Calculated properties

Mg5CuNi2O8 in P4/mmm
functional: HSEsol
remark: doubtful
largest spin moment on one atom: 1.718 μB

hexagonal WB4 in P63/mmc, no. 194, neutral interstitial H, 40 atoms per supercell
functional: BEEF-vdW
density of states within about 0.4 eV of the Fermi level: 0.095 states/eV per atom

(1 1 1)-oriented cubic ReTl2Cl6 surface in Fm-3m, no. 225, film 16.9 angstroms in thickness
functional: hybrid DFT (HSE06)
remark: not the ground state
mean distance to the nearest neighbour: 2.592 Å
distance between the film's outermost nuclei: 14.34 Å
shortest distance between two atoms: 2.343 Å

(10-10)-oriented hexagonal Fe3As surface in P63/mmc, no. 194, film 8.7 angstroms in thickness
functional: DFT (r2SCAN)
density of states within about 0.2 eV of the Fermi level: 0.584 states/eV per atom
spin polarisation near the Fermi level: -33.17 %
largest spin moment on one atom: 2.936 μB

W7Mo5 in C2/m, (100) surface, 20.0 Å film
functional: EAM (force field)
surface energy: 2.3 J/m²

Sc6N5 in C2/m
functional: DFT-PBEsol
density of states within about 0.4 eV of the Fermi level: 0.243 states/eV per atom
shear modulus (Hill average): 136.0 GPa
Young's modulus (Hill average): 324.1 GPa
Poisson's ratio (Hill average): 0.191
longitudinal speed of sound in a polycrystal: 9.238 km/s
transverse speed of sound in a polycrystal: 5.707 km/s

LiYCu2P2 in P-3m1
functional: hybrid DFT (HSE06)
computed band gap: 0.0 eV

tetragonal Bi2O2Se in I4/mmm, no. 139, In atom occupying a Bi lattice site, In doping level: 10%
functional: CAM-B3LYP
computed widest gap near the Fermi level: 3.879 eV
computed gap between filled and empty levels: 3.879 eV

A15 V3Sb, As atom occupying a Sb lattice site, 1 in every 8 substituted
functional: hybrid DFT (HSE06)
substitution energy: -0.9 eV

tetragonal Co3Fe2 in I4/mmm, no. 139, Cu atom occupying a Co lattice site (8-fold site), 1 in every 15 substituted
functional: DFT-PBEsol
substitution energy: 0.6 eV

tetragonal InSc2YN in P4/mmm, no. 123, neutral In vacancy, vs. pure elements, 30 atoms/cell
functional: vdW-DF3-opt2
remark: doubtful: it includes the strain energy of another functional's geometry
defect formation energy: 4.0 eV

Ni8Cu in I4/mmm
functional: SevenNet-l3i5 (machine-learned potential)
shear modulus (Hill average): 80.48 GPa
Young's modulus (Hill average): 213.1 GPa
elastic constant C11: 334.3 GPa
elastic constant C12: 97.36 GPa
elastic constant C13: 172.2 GPa
elastic constant C33: 264.6 GPa

AgAlClBr3 in P1
functional: hybrid DFT (HSE06)
remark: doubtful: the cell may not be fully relaxed
volume: 35 Å³ per atom

orthorhombic Ru5La2Si4 in Fmmm, no. 69
functional: DFT-PBEsol
bulk modulus: 159 GPa

Mg9Si5 in P63/m, Bi substituting for Mg (11-fold site), 1 in 18
functional: DFT (LDA)
remark: doubtful: it includes the strain energy of another functional's geometry
substitution energy: 1.2 eV

(1 1 0)-oriented tetragonal Cu3Ni surface in P4/mmm, no. 123, film 5.3 angstroms in thickness
functional: DFT (r2SCAN)
surface energy: 2.0 J/m²